First-principles data

V12Sn3Ge (Pmmm) / DFT (r2SCAN) / volume: 14.9 Å³ per atom
KO4H4F (Pbca) / DFT (r2SCAN) / energy of formation: -1.03 eV per atom
Ho2ScIn3Te6 (C2/m) / r2SCAN+rVV10 / states at Fermi level with spin-orbit coupling: 0.06 per eV per atom
Cu2TeI4 (I4/m) / r2SCAN+rVV10 / mean Bader charge (Cu): 0.40 e / mean Bader charge (Te): 0.36 e / mean Bader charge (I): -0.29 e
ThTe2I2 (C2/m) / r2SCAN+rVV10 / gap slope with pressure: -243 meV/GPa / calculated gap slope with log volume: 3.72 eV / calculated least direct gap slope with log volume: 3.35 eV / hydrostatic bulk modulus: 15.3 GPa
Nb2MnCo3 (R-3m) / DFT (r2SCAN) / plasma frequency: 1.81 eV / rms Fermi velocity: 1.36 ×10⁵ m/s / resistivity times mean free path: 22.6 ×10⁻¹⁶ Ω m² / lowest plasma frequency: 1.72 eV / highest plasma frequency: 1.86 eV / resistivity times mean free path along best axis: 22.0 ×10⁻¹⁶ Ω m²
Zr5Co4Pt (P4/mmm) / DFT (r2SCAN) / energy of formation: -0.45 eV per atom
SrSn4 (Imma) / DFT (r2SCAN) / mean Bader charge (Sr): 1.35 e / mean Bader charge (Sn): -0.34 e